Calculated properties

formula	symmetry	method	remark	result	lab value
KLiZnS2	I-4m2	r²SCAN	without LO-TO splitting	ω_max(Γ) 431 1/cm	-
CsNaPdP2	Cmcm	r2SCAN+rVV10	-	static dielectric constant κ 13.8	-
TaGeSb	P4/nmm	r²SCAN	-	heat of formation -0.21 eV/atom	-
KNaAu	Pnma	r²SCAN	-	mass density 4.65 g/cm3; decomposition energy ΔEd (compound minus competing phases) 25 meV atom⁻¹; E_coh 2.02 eV/atom; electronic DOS g(EF) 0.51 per eV per atom	-
Lu2Te7	C2/m	r2SCAN+rVV10	-	heat of formation -0.75 eV/atom	-
LiPdH	I41md	PBEsol	-	mass density 6.33 g/cm3; electronic DOS g(EF) 0.25 per eV per atom	-
α′-Ga2S3	Cc	r²SCAN	-	high-frequency dielectric constant ε∞ (r2SCAN) 5.47	Ga2S3 (γ, F-43m): electronic permittivity 5.8 (298 K, infrared reflectivity)
Mg2CdMoO6	R3	HSE06	-	theoretical Eg^dir 3.69 eV	-